Computed values

RPBE run on platinum germanide Pt5Ge2 (C2/c), (010) surface, slab: large finished: adsorption energy of H by RPBE = -0.34 eV, adsorption energy of S by RPBE = -0.977 eV, adsorption energy of H less that of S by RPBE = 0.64 eV
RPBE run on Tb-Mg-Ga compound TbMgGa (P-62m), (11-21) surface finished: adsorption energy of H by RPBE = -0.74 eV
RPBE run on AgCuZnSiTe4(110) slab (I-4) (remark: relaxed again to a volume 9% larger than its try's) finished: adsorption energy of H by RPBE = 0.47 eV
RPBE run on β-La(111) slab, slab: large finished: adsorption energy of H by RPBE = -0.68 eV